DFT results

Task: estimate the RPBE//rev-vdW-DF2 result for *SiI3CH2CHCH2 → *CH2CHCH2 + *SiI3 on the Si-terminated (111) facet of NiSi2 (remark: only an estimate, as no saddle converged).
Answer: E_a,app (from the gas-phase reactant) 1.07 eV

Q: What does CCSD(T)//ωB97X-D3(BJ) give for the CuH-loss channel in gas-phase electron ionization of (CuH)2 yielding CuH⁺ and 2 electrons (remark: not checked against measurements)?
A: The thermodynamic threshold energy at 0 K is 10.86 eV.

Task: estimate the scalar-relativistic r2SCAN result for a two-atom system of uncharged Y and Lu in free space (energies in the center-of-mass system, collision at zero impact parameter, lowest state found) (remark: not checked against measurements).
Answer: distance of closest approach r_0 at E = 1 eV 2.136 angstrom, distance of closest approach r_0 at E = 3 eV 1.965 angstrom, distance of closest approach r_0 at E = 10 eV 1.717 angstrom, distance of closest approach r_0 at E = 30 eV 1.457 angstrom, distance of closest approach r_0 at E = 100 eV 1.174 angstrom and distance of closest approach r_0 at E = 300 eV 0.931 angstrom

Q: What does B2GP-PLYP-D3(BJ)//ωB97X-D3(BJ) give for gaseous OsOF2 (name: difluorooxoosmium) (remark: not checked against measurements)?
A: The ionization energy without geometry relaxation is 10.09 eV, the IE_ad is 9.91 eV, the EA (vertical) is 1.52 eV, the adiabatic electron affinity (EA_a) is 2.21 eV and the VDE (anion) is 2.91 eV.

Q: What does HSE06+rVV10 on r2SCAN+rVV10 geometries give for single Nb atom on a pristine 2D InSe sheet, one monolayer thick and freestanding (remark: the same calculation in r2SCAN+rVV10 missed its lab check; the highest hop lies on one face, not in the crossing)?
A: The energy at the top of the pass-through barrier, relative to the atom far from the sheet is -2.34 eV.

Task: estimate the rev-vdW-DF2 result for SiC(CH3)(NCH3)2 on the (111) surface of iridium.
Answer: Bader charge on the adsorbate (net) 0.51 e, work-function difference between the surface with and without the adsorbate, one adsorbate per 1.03 nm² -1.85 eV and harmonic ν_max of the adsorbate 3034 cm⁻¹

Q: What does CCSD(T)//ωB97X-D3(BJ) give for the gas-phase dissociative electron attachment e⁻ + MoF2 → MoF + F⁻ (remark: not checked against measurements)?
A: The thermodynamic threshold energy at 0 K is 1.91 eV.

Task: estimate the ωB97X-D3(BJ) result for gaseous Hf(NCO)3 (name: tris(isocyanato)hafnium).
Answer: Hf partial atomic charge (Hirshfeld) 0.84 e, Hirshfeld charge on each isocyanato ligand -0.28 e, Hirshfeld spin population on the Hf atom 0.94 and Hirshfeld spin population on each isocyanato ligand 0.02